Computed values

Task: estimate the r²SCAN result for rhombohedral Zn4LiP3 (R-3m, no. 166).
Answer: cell volume per atom 17 A^3/atom

Task: estimate the r2SCAN+rVV10 result for La2MgO4 (Cmce).
Answer: maximum eigenvalue of the hole effective-mass tensor 9.01 m_e, splitting between the top two valence bands at the VBM 0.07 eV, minimum interband spacing to the next-higher band over near-edge electron states 0.84 eV and minimum energy spacing between the highest and second-highest valence bands near the band edge 0.00 eV

Q: What does r2SCAN with spin-orbit coupling give for monoclinic TaSeS (Cm, no. 8)?
A: The mean spin-splitting energy ⟨ΔE⟩ at EF (r²SCAN) is 164 meV.

Task: estimate the RPBE against the same structure result for orthorhombic trisodium phosphate (Pmn2_1, no. 31) (compare: structure).
Answer: DFT-RPBE total energy minus that of the lower structure reported for this attempt -14 meV/atom

Task: estimate the PBEsol, at 300 K with vibrations result for orthorhombic GaPrSb2 (C222_1, no. 20).
Answer: vibrationally corrected PBEsol equilibrium volume at 300 K 26.52 A^3/atom

Task: estimate the r2SCAN, of the electrons alone, at long wavelengths result for rhombohedral TlZnC3N3 (R-3c, no. 167).
Answer: refractive index (RI) 1.606 and birefringence magnitude 0.175

Task: estimate the r2SCAN+rVV10 result for rhombohedral SmTlS2 (R-3m, no. 166).
Answer: ρ 6.46 g/cc and ΔE vs. competing phases -19 meV/atom

Q: What does r²SCAN give for cubic ZnBe2Ir (Fm-3m, no. 225)?
A: The signed spin polarisation of the current (majority +, minority −) is 0.0 %, the lowest plasma frequency ωp along any direction is 8.17 eV, the plasma frequency maximized over polarization directions is 8.17 eV, the ρ0λ is 7.6 10⁻¹⁶ Ω m², the resistivity times electron mean free path along the axis where the product is smallest is 7.6 10⁻¹⁶ Ω m² and the ρλ figure of merit along the least favorable axis is 7.6 10⁻¹⁶ Ω m².

Q: What does r²SCAN give for tetragonal CoCaAsF (P4/nmm, no. 129)?
A: The ρ is 5.19 g/cc, the ΔE vs. competing phases is -13 meV/atom, the cohesive energy per atom is 4.62 eV per atom and the Fermi-level density of states is 0.26 per eV per atom.

Task: estimate the r²SCAN result for orthorhombic Ir2La2GeAs (Imm2, no. 44).
Answer: magnetic moment 0.0 μB/atom

Q: What does r²SCAN give for orthorhombic gold(I) iodide (Cmme, no. 67)?
A: The magnetic moment is 0.0 μB/atom.

Q: What does r2SCAN+rVV10 give for monoclinic CoTeCl (C2/m, no. 12)?
A: The magnetic moment is 0.0 μB/atom.

Q: What does r²SCAN give for monoclinic calcium chlorite (C2, no. 5)?
A: The formation energy is -0.8 eV per atom.
When Ca(ClO2)2 (phase not stated) is measured, the formation enthalpy is -162.1 kcal/mol (298 K).

Task: estimate the r²SCAN result for rhombohedral PaLaO4 (R-3m, no. 166).
Answer: high-frequency dielectric constant 5.02, lowest Γ-point optical vibrational wavenumber 108 cm⁻¹ and frequency of the highest optical mode at the Γ point (LO–TO splitting included) 633 cm⁻¹

Task: estimate the r²SCAN result for trigonal PbZn2As2 (P-3m1, no. 164).
Answer: cell volume per atom 22 A^3/atom

Q: What does DD-r2SCANH with spin-orbit coupling give for RbNaS (P4/nmm)?
A: The calculated E_gap is 4.7 eV.